compound & system & theory & remark & result \\
\hline
In2O3 (Ia-3) with Pb on 1.56% of the In sites (4.8×10²⁰ cm⁻³) & periodic array of neutral dopants, site beside 6 O, at the undoped r2SCAN lattice, site symmetry 2, no spin-orbit coupling & DFT-r2SCAN & not checked against measurements; another form is close in energy, and other methods may prefer it; the Fermi level is uncertain & Fermi level relative to the conduction band minimum 0.719 eV \\
Si$_3$Ge (space group P-4m2) in which Sb replaces 1.04% of the Si atoms (3.8×10²⁰ cm⁻³) & ordered alloy host, neutral periodic dopants, site surrounded by 2 Si and 2 Ge, undoped r2SCAN lattice kept, Wyckoff site symmetry mm2, no SOC & TASK on r²SCAN geometries & not checked against measurements; another form is close in energy, and other methods may prefer it; the sampled k-points may miss some valleys & penetration of the Fermi level into the conduction band of the impurity-free host with as many electrons in a uniform positive background 0.350 eV \\
Sn-doped InSb (F-43m, 4.5×10²⁰ cm⁻³, 3.12% of In sites substituted) & periodically arranged neutral impurities, cell dimensions from r2SCAN+rVV10 for the undoped crystal, no spin-orbit interaction & DFT-r2SCAN & not checked against measurements; the Fermi level is uncertain; the sampled k-points may miss some valleys & Fermi level relative to the conduction band minimum 0.967 eV \\
BAs:C (F-43m, [C] = 2.3×10²¹ cm⁻³, 6.25% of the B sublattice) & periodic dopants in charge state q = 0, undoped lattice parameters from r2SCAN, w/o SOC & TASK on r²SCAN geometries & not checked against measurements & penetration of the Fermi level into the conduction band of the impurity-free host with as many electrons in a uniform positive background 0.468 eV \\
BP:C (F-43m, [C] = 2.7×10²¹ cm⁻³, 6.25% of the B sublattice) & periodic dopants in charge state q = 0, undoped lattice parameters from r2SCAN, w/o SOC & TASK on r²SCAN geometries & not checked against measurements; the Fermi level is uncertain & Fermi level relative to the conduction band minimum 0.484 eV \\
MgZnO$_2$(Pmc21):Hf_Mg 6.25%, 1.3×10²¹ cm⁻³ & non-SOC calculation, ordered alloy host at its undoped r2SCAN lattice constants, periodic neutral impurity array & TASK on r²SCAN geometries & not checked against measurements & E$_F$ − E$_C$ (rigid-band approximation, undoped host at the same electron concentration) 1.484 eV; density of states at the Fermi energy for a rigid-band model of the pristine host with equal electron density 3.4e+21 per eV per cm³ \\
InN (space group P6_3mc) doped with 4.5×10²⁰ cm⁻³ of C replacing 1.39% of the In atoms & periodic neutral doping, host r2SCAN lattice, single mirror plane at the site, without spin-orbit coupling & LAK on r²SCAN geometries & not checked against measurements & E$_F$ − E$_C$ (rigid-band approximation, undoped host at the same electron concentration) 1.178 eV; density of states at the Fermi energy for a rigid-band model of the pristine host with equal electron density 1e+21 per eV per cm³ \\
H-substituted cubic SrTiO$_3$ (Pm-3m) ([H] = 2.1×10²¹ cm⁻³, 4.17% of O sites) & periodic dopants in charge state q = 0, undoped lattice parameters from r2SCAN, w/o SOC & DFT-r2SCAN & not checked against measurements & penetration of the Fermi level into the conduction band of the impurity-free host with as many electrons in a uniform positive background 0.227 eV \\
InAlP$_2$ (P-4m2) with 1.56% of the P sites occupied by Se (3.4×10²⁰ cm⁻³) & non-SOC calculation, ordered alloy host at its undoped r2SCAN lattice constants, periodic neutral impurity array & TASK on r²SCAN geometries & not checked against measurements & E$_F$ − E$_C$ (rigid-band approximation, undoped host at the same electron concentration) 0.064 eV; density of states at the Fermi energy for a rigid-band model of the pristine host with equal electron density 2.7e+21 per eV per cm³ \\
In2O3 (Ia-3) with P on 6.25% of the In sites (1.9×10²¹ cm⁻³) & periodic array of neutral dopants, site beside 6 O, at the undoped r2SCAN lattice, site symmetry 2, no spin-orbit coupling & DFT-r2SCAN & not checked against measurements; the host is distorted throughout the cell & penetration of the Fermi level into the conduction band of the impurity-free host with as many electrons in a uniform positive background 2.331 eV \\
MgZnO$_2$(Pmc21):Al_Zn 12.5%, 2.6×10²¹ cm⁻³ & non-SOC calculation, ordered alloy host at its undoped r2SCAN lattice constants, periodic neutral impurity array & HSE06 on r²SCAN geometries & not checked against measurements & penetration of the Fermi level into the conduction band of the impurity-free host with as many electrons in a uniform positive background 1.692 eV \\
R3m phase of InGaZnO$_4$ with hafnium impurities occupying 4% of the zinc lattice sites (4.9×10²⁰ per cm³) & Ga and Zn on separate crystal planes, periodically arranged neutral dopants, cell fixed to the undoped r2SCAN one, spin-orbit interaction omitted & DFT-r2SCAN & not checked against measurements & penetration of the Fermi level into the conduction band of the impurity-free host with as many electrons in a uniform positive background 1.140 eV \\